First-principles data

Compound  Case  Theory  Remark  0 K thermochemical threshold energy [eV]
the gas-phase dissociative ionization e⁻ + NiF(OH) → NiF + OH⁺ + 2 e⁻  -  CCSD(T)//ωB97X-D3(BJ)  not checked against measurements  17.15
the gas-phase ion-pair formation e⁻ + toluene → CH2Ph⁺ + H⁻ + e⁻  -  PBE0-D3(BJ)//ωB97X-D3(BJ)  not checked against measurements  10.36
gas-phase dissociative electron attachment e⁻ + Me2C=CH2 → CH3C(CH2)2 + H⁻  parent molecule: isobutene  PBE0-D3(BJ)//ωB97X-D3(BJ)  not checked against measurements  3.01
gas-phase dissociative electron attachment e⁻ + Me2S2 → CH3SS + CH3⁻  parent molecule: dimethyl disulfide  B2GP-PLYP-D3(BJ)//ωB97X-D3(BJ)  not checked against measurements  2.42
gas-phase electron-impact dissociative ionization e + RuF4 → RuF3⁺ + F + 2e  -  B2GP-PLYP-D3(BJ)//ωB97X-D3(BJ)  not checked against measurements; a ground state's spin is unsure  14.03
the gas-phase dissociative electron attachment e⁻ + MgI(NH2) → Mg(NH2) + I⁻  -  B2GP-PLYP-D3(BJ)//ωB97X-D3(BJ)  not checked against measurements  0.58
electron-impact dissociative attachment of SnOF2 gas forming SnOF and F⁻  -  B2GP-PLYP-D3(BJ)//ωB97X-D3(BJ)  not checked against measurements  0.38
the gas-phase dissociative ionization e⁻ + ZnH(SiH3) → Zn(SiH3)⁺ + H + 2 e⁻  -  B2GP-PLYP-D3(BJ)//ωB97X-D3(BJ)  not checked against measurements  9.90
gas-phase reaction e + IrCl2(NH2) → IrCl(NH2) + Cl⁺ + 2e  -  PBE0-D3(BJ)//ωB97X-D3(BJ)  not checked against measurements; includes a large, rough spin-orbit shift; a ground state's spin is unsure  16.22
electron-impact dissociative attachment of PCl2(NCO) gas forming PCl(NCO) and Cl⁻  -  PBE0-D3(BJ)//ωB97X-D3(BJ)  not checked against measurements  -0.27
gas-phase reaction e + CrOCl4 → CrOCl3 + Cl⁺ + 2e  -  ωB97M-V//ωB97X-D3(BJ)  not checked against measurements; spin-contaminated  13.54
ScCl3⁺ + NH3 + 2e⁻ channel in electron ionization of gas-phase ScCl3(NH3)  -  CCSD(T)//ωB97X-D3(BJ)  not checked against measurements  12.71